an O vacancy near the interface of monoclinic HfO2(001) on amorphous SiO2, 3.5 Å into the monoclinic HfO2 from interface 2, at a site bonded to 3 Hf; r2SCAN meta-GGA (remark: one site in one model; one charge is only metastable; the same calculation in HSE06 missed its lab check); CTL (-1/-2) relative to the m-HfO<sub>2</sub> VBM 4.62 eV